When TeO3 (R-3c) (+3.38% shear strain between [0001] and [11-20]) is calculated with MACE-MPA-0+D3(BJ) (machine-learned potential), the E(ε) − E(0) is 6.128 meV per atom and the shearing stress (τ) is 4.909 GPa.

When Pt4S5Se3 (Cm) (cell parameters taken from Sn4S5Se3) is calculated with revPBE, the calculated Eg^dir is 1.031 eV.

We ran PBE on Sn2NiCu3Ag2 (R3m) (at a pressure of 3 GPa) and found that its lattice constant a is 4.434 Å, its lattice parameter c is 22.07 Å, its density is 9.314 g/cc, its ⟨dNN⟩ is 2.633 Å, its shortest Sn–X distance (X in the first shell) is 2.679 Å and its maximum first-shell Sn–neighbour separation r_max is 3.054 Å.

When TaGeSi (P4mm) is calculated with LDA, the average DOS within approximately ±0.4 eV of the Fermi level is 0.278 states/eV per atom.

When SnBiPd2 (P-6m2) is calculated with PBE, the density of states at the Fermi level is 0.424 states/eV per atom and the average electron speed at the Fermi level is 7.740 10⁵ m/s.

When TlCsI2 (P4/mmm) is calculated with MACE-MPA-0 (machine-learned potential) (remark: without LO-TO splitting), the highest-frequency Γ mode without LO–TO splitting is 75 cm-1.

We ran PBEsol on GaIn3Te2Se2 (C2) ([001] axis strained uniaxially by -2.4%) and found that its average volume per atom is 27.6 Å^3/atom.

When a sheet of BiSbTe3 (+0.5% biaxial strain in its plane) is calculated with PET-MAD-S 1.6 (machine-learned potential) (remark: without LO-TO splitting), the highest-frequency Γ mode without LO–TO splitting is 174 cm-1.

We ran r2SCAN on Bi3AlSc2 (P-6m2) and found that its average DOS within approximately ±0.2 eV of the Fermi level is 0.311 states/eV per atom.

We ran PBEsol on Al2Nb5C3 (R-3m) ((0001) biaxial strain, ε = +1.5%) and found that its ε⊥ (normal to the (0001) plane) is -1.174 %.

We ran PBEsol on Hf3SnO4H6 (Fm-3m) (at a pressure of 12 GPa) and found that its average volume per atom is 9.5 Å^3/atom.

When an atomically thin sheet of cadmium dibromide (cell parameters taken from CdCl2) is calculated with rSCAN, the calculated Eg^dir is 3.949 eV.